Computed values

Be4P6S18 [C2/m, monoclinic] was studied in r2SCAN+rVV10, where its formation energy equals -0.50 eV per atom.
Within r²SCAN, the lanthanum zirconium niobium nitride LaZrNbN3 [P2_1/m, monoclinic] is found to have a states at the Fermi level of 0.32 per eV per atom.
Within r2SCAN+SOC, the chromium vanadium oxide CrV3O8 [Cm, monoclinic] is found to have a magnetic anisotropy constant of 0.032 MJ/m³, a magnetic anisotropy energy of 0.0068 meV per magnetic atom and a spin magnetisation of 0.43 T.
NaLa(SO4)2·H2O [P3_121, trigonal] was studied in r²SCAN, where its computed band gap equals 5.59 eV.